DFT results

| Compound | Symmetry | System | Functional | Remark | Result |
|---|---|---|---|---|---|
| L12 Ni3Ge | Pm-3m | Re substituting for Ni, 1 in 24 | GGA-PBEsol | - | density of states N(E) averaged over approximately E_F ± 0.4 eV 0.753 states/eV per atom |
| PbTi₃O₇ | P2₁/m, No. 11 | Li_Pb defect, 1 in 4 | r²SCAN | - | largest single-site spin moment (m_max) 0.200 Bohr magnetons |
| Ca₂GaSi (010) surface | Amm2, No. 38 | 13.2 Å film | MACE-MPA-0 (machine-learned potential) | - | surface formation energy 0.84 J/m2 |
| A15 V3Si | Pm-3n | Ru substituting for V, 1 in 24 | HISS | - | density of states N(E) averaged over approximately E_F ± 0.4 eV 0.710 states/eV per atom |
| IrPtSn₄ (101) surface | P4/mmm, No. 123 | 7.4 Å film | GGA-PBEsol | - | surface formation energy 0.75 J/m2 |
| Cd₄Hg₃Te₇ | P1, No. 1 | neutral Cd_Hg defect (site 3 of 3), 28-atom cell | WC | - | calculated largest spacing between adjacent energy levels near the Fermi level 0.299 eV; calculated gap between the highest occupied and lowest unoccupied levels 0.299 eV |
| MnCoCuAl | F4̄3m, No. 216 | - | OFR2 | doubtful: it includes the strain energy of another functional's geometry | enthalpy of mixing ΔH_mix from the Fm3̄m end members MnCo₂Al and MnCu₂Al 61.10 meV per atom |
| Ca₂Ir₄ZnGe₃ | C222, No. 21 | Sb_Ge defect (5-fold site), 1 in 9 | BEEF-vdW | doubtful: it includes the strain energy of another functional's geometry | substitution energy E_sub 0.67 eV |